Simulation summary

Crystal & Symmetry & Case & Functional & Remark & Cleavage energy Ecl [J/m2] \\
\hline
NiO2 & R-3m & sheet, 1 layer & r²SCAN+D3(BJ) & - & 0.3 \\
Sb₆S₃Se₂Te₄ & Cm, monoclinic & sheet, 1 layer & r²SCAN+D3(BJ) & - & 0.3 \\
GaAlSe3 & Cmc21 & sheet, 1 layer & HSE06+D3 & - & 0.2 \\
HfTiV₂Se₈ & C2/m, monoclinic & sheet, 1 layer & r²SCAN+D3(BJ) & - & 0.4 \\
In₂ZrI₆ & R-3, rhombohedral & sheet, 2 layers & r²SCAN+rVV10 & - & 0.2 \\
Sb₂SeTe₂ & P2₁/m, monoclinic & sheet, 1 layer & PET-MAD-S 1.6+D3(BJ) (machine-learned potential) & - & 0.3 \\
Zr₃Ti₂S₁₀ & C2/m, monoclinic & sheet, 1 layer & rVV10 & - & 0.4 \\
ZrTi₂Te₆ & P-31m, trigonal & sheet, 1 layer & r²SCAN+rVV10 & doubtful: two programs disagree under rev-vdW-DF2 & 0.3 \\
RhPoBr & C2/m, monoclinic & sheet, 2 layers & optB88-vdW & - & 0.4 \\
CaThI6 & C2/m & sheet, 3 layers & r²SCAN+D3(BJ) & - & 0.2 \\
Zr₃S₂Se₃Te & Cm, monoclinic & sheet, 1 layer & HSE06+D3 & - & 0.2 \\
ZrSeTe & P6₃mc, hexagonal & sheet, 1 layer & r²SCAN+D3(BJ) & - & 0.3 \\
ZrS2 & R-3m & sheet, 5 layers & optB86b-vdW & - & 0.4 \\
tin selenide & P2₁/m, monoclinic & sheet, 2 layers & rVV10 & doubtful: the cells may differ in a second way, such as a distortion that only some of them made, so their differences needn't come from the stated change & 0.5 \\
HfSeTe & C2/m, monoclinic & sheet, 1 layer & r²SCAN+D3(BJ) & - & 0.3 \\
PtPdSe₄ & C2/m, monoclinic & sheet, 1 layer & r²SCAN+D3(BJ) & - & 0.5 \\
CrGaSe3 & P21/m & sheet, 1 layer & r²SCAN+rVV10 & - & 0.3 \\
alpha-tin monoxide & P4/nmm, tetragonal & sheet, 2 layers & r²SCAN+D3(BJ) & - & 0.5 \\
LaHBr₂ & P6₃/mmc, hexagonal & sheet, 1 layer & MACE-MPA-0+D3(BJ) (machine-learned potential) & - & 0.2 \\
Hf₂TiS₂Se₄ & C2/m, monoclinic & sheet, 2 layers & rVV10 & - & 0.4 \\
In7GaSe8 & Cm & sheet, 1 layer & MACE-MPA-0+D3(BJ) (machine-learned potential) & - & 0.3 \\
WMoS₄ & Cmm2, orthorhombic & sheet, 4 layers & r²SCAN+D3(BJ) & - & 0.5 \\
tin sesquiselenide & P-3m1, trigonal & sheet, 2 layers & optB88-vdW & - & 0.4 \\
SnFBr & P2₁/m, monoclinic & sheet, 1 layer & rVV10 & - & 0.6 \\
WReS₂Se₂ & Cm, monoclinic & sheet, 1 layer & r²SCAN+D3(BJ) & - & 0.5 \\
Sb₂SSeI₂ & Pm, monoclinic & sheet, 1 layer & rVV10 & - & 0.3 \\
ZrPtSSe₃ & Cm, monoclinic & sheet, 2 layers & r²SCAN+D3(BJ) & - & 0.4 \\
NbS2 & R-3m & sheet, 1 layer & r²SCAN+D3(BJ) & - & 0.4 \\
PdSe₆I₂ & P-1, triclinic & sheet, 2 layers & rVV10 & - & 0.5 \\
yttrium bromide & R-3, rhombohedral & sheet, 3 layers & PET-MAD-S 1.6+D3(BJ) (machine-learned potential) & - & 0.2 \\
InSiS₃ & P-31m, trigonal & sheet, 2 layers & HSE06+D3 & - & 0.2 \\
SnGeSSe & P2₁/m, monoclinic & sheet, 1 layer & rev-vdW-DF2 & - & 0.4 \\